DFT-LDA predicts that rhombohedral ordered Ge0.2Si0.8 (space group R3m, #160) (+3% uniaxial strain along [0001], other dimensions held) has a harmonic mean of the directional hole effective masses of 0.185 mₑ.

DFT (PBEsol) gives collinsite (MgCa2H4P2O10) (+2% biaxial strain in the (001) plane, other dimensions held) a harmonic mean of the directional hole effective masses of 3.073 mₑ, an energy relative to the unstrained structure of 4.185 meV/atom and a mean biaxial stress (tension positive) of 3.812 GPa.

LAK gives Al2PAs (space group Cm) a harmonic mean of the directional hole effective masses of 0.339 mₑ.

DFT (PBE) gives AsAl2BN4 (space group Pm) (+1.5% biaxial strain in the (001) plane) a harmonic mean of the directional hole effective masses of 1.289 mₑ, an energy relative to the unstrained structure of 5.546 meV/atom and a mean biaxial stress (tension positive) of 6.051 GPa.

DFT (PBE) predicts that rhombohedral PbSi4C5 (space group R3m, #160) (-1.2% biaxial strain in the (0001) plane) has a harmonic mean of the directional hole effective masses of 0.599 mₑ, an energy relative to the unstrained structure of 5.026 meV/atom and a mean biaxial stress (tension positive) of -5.749 GPa.

DFT (PBEsol) gives CsKTeCl6 (space group F-43m) (+2% uniaxial strain along [110], other dimensions held) (remark: doubtful) a harmonic mean of the directional hole effective masses of 2.496 mₑ.

rSCAN predicts that monoclinic HfSc4GeSi2O14 (space group Cm, #8) (remark: doubtful) has a harmonic mean of the directional hole effective masses of 4.293 mₑ.

DFT-LDA gives rhombohedral Ga2In2N3F3 (space group R3, #146) (remark: doubtful) a harmonic mean of the directional hole effective masses of 0.486 mₑ.

DFT (PBEsol) predicts that a nanosheet of SnYSbS4 (on the lattice of ScSnSbS4) has a harmonic mean of the directional hole effective masses of 0.310 mₑ.

DFT (PBEsol) gives trigonal NbLiO3 (+3% biaxial strain in the (11-20) plane) (remark: doubtful) a harmonic mean of the directional hole effective masses of 2.130 mₑ.

AM05 gives monoclinic WHfO5 (space group Pm, #6) (+3.6% shear strain between [010] and [001]) a harmonic mean of the directional hole effective masses of 1.976 mₑ, an energy relative to the unstrained structure of 2.287 meV/atom and a shear stress of 1.592 GPa.

DFT (PBE) gives pyrochlore Hf2Y2O7 (space group Fd-3m, #227) (-0.5% uniaxial strain along [110]) (remark: doubtful: the differences between the cells may be largely numerical noise or rounding) a harmonic mean of the directional hole effective masses of 0.775 mₑ.

DFT (PBEsol) gives monoclinic HfGe4SiN8 (space group C2/m, #12) (-2.25% uniaxial strain along [001], other dimensions held) a harmonic mean of the directional hole effective masses of 0.491 mₑ and a stress along the uniaxial loading direction (positive for tension) of -11.05 GPa.

GLLB-SC gives ilmenite-type ZnGeO3 (space group R-3, #148) a harmonic mean of the directional hole effective masses of 2.305 mₑ.

r2SCAN meta-GGA predicts that ScIn2Al3N6 (space group P3m1) has a harmonic mean of the directional hole effective masses of 0.667 mₑ.

GLLB-SC predicts that SiGe (space group C2/m) (-0.75% biaxial strain in the (100) plane) has a harmonic mean of the directional hole effective masses of 0.152 mₑ.

r2SCAN meta-GGA predicts that MgO (at 4.5 GPa) has a harmonic mean of the directional hole effective masses of 0.897 mₑ and a melting temperature Tm of 3521 K. Measurements on MgO (Fm-3m) at ambient pressure find a melting point of 2800 °C (approximate).

r2SCAN meta-GGA gives monoclinic Al2GaPAs2 (space group Cm, #8) (-1.5% biaxial strain in the (001) plane) a harmonic mean of the directional hole effective masses of 0.261 mₑ.

DFT (PBE) gives a nanosheet of ordered WS0.5Se1.5 a harmonic mean of the directional hole effective masses of 0.442 mₑ.

DFT (PBEsol) predicts that trigonal AlGaInN3 (space group P3m1, #156) has a harmonic mean of the directional hole effective masses of 0.495 mₑ, a Hill-averaged shear modulus GH of 81.09 GPa, an E_Hill of 209.7 GPa, an elastic modulus C11 of 282.6 GPa and an elastic modulus C12 of 111.5 GPa.

r²SCAN+rVV10 gives ScInSi2O7 (space group C2) (+2% biaxial strain in the (010) plane) (remark: doubtful) a harmonic mean of the directional hole effective masses of 2.325 mₑ.

DFT (PBE) predicts that a nanosheet of ZnSnTe2 (+1.5% biaxial strain in its plane) has a harmonic mean of the directional hole effective masses of 0.814 mₑ, an energy relative to the unstrained structure of 3.308 meV/atom and an average in-plane stress (tensile positive) of 0.854 N/m.

PBE+D3(BJ) gives trigonal ordered GaSe0.25S0.75 (space group P3m1, #156) a harmonic mean of the directional hole effective masses of 0.349 mₑ.

PBE+D3(BJ) gives rhombohedral LiSbO2 (space group R-3m, #166) a harmonic mean of the directional hole effective masses of 1.099 mₑ, a Hill-averaged shear modulus GH of 28.10 GPa, an E_Hill of 75.31 GPa, an elastic modulus C11 of 148.9 GPa and an elastic modulus C12 of 71.81 GPa.

r²SCAN+D3(BJ) predicts that triclinic Bi3SbSTe5 (space group P1, #1) has a harmonic mean of the directional hole effective masses of 0.140 mₑ.

DFT (PBE) predicts that rhombohedral Al2GaIn4P7 (space group R3m, #160) (-3% uniaxial strain along [0001], other dimensions held) has a harmonic mean of the directional hole effective masses of 0.251 mₑ.

DFT (PBEsol) gives tetragonal ordered Mg0.6Zn0.4O (space group I4/mmm, #139) a harmonic mean of the directional hole effective masses of 0.842 mₑ.

r²SCAN+rVV10 gives SiC (space group P-6m2) (+2.4% biaxial strain in the (0001) plane) (remark: doubtful) a harmonic mean of the directional hole effective masses of 0.736 mₑ. Experimentally, unstrained SiC (α, hexagonal, P63mc) has a hole mass of 1 m_e.

DFT-LDA predicts that thortveitite-type In2Si2O7 (+3% biaxial strain in the (100) plane) (remark: doubtful) has a harmonic mean of the directional hole effective masses of 1.963 mₑ.

DFT (PBEsol) predicts that PbZnS2 (space group R3m) has a harmonic mean of the directional hole effective masses of 0.586 mₑ.

PBE+D3(BJ) predicts that monoclinic ordered AlP0.25As0.75 (space group Cm, #8) has a harmonic mean of the directional hole effective masses of 0.269 mₑ, a Hill-averaged shear modulus GH of 42.08 GPa, an E_Hill of 106.8 GPa, a Poisson's ratio (Voigt–Reuss–Hill average) of 0.269 and a calculated Vickers hardness (empirical relation) of 6.354 GPa.

DFT (PBEsol) gives tetragonal WO3 (space group P4/nmm, #129) (+1.5% biaxial strain in the (001) plane, other dimensions held) (remark: doubtful) a harmonic mean of the directional hole effective masses of 1.698 mₑ.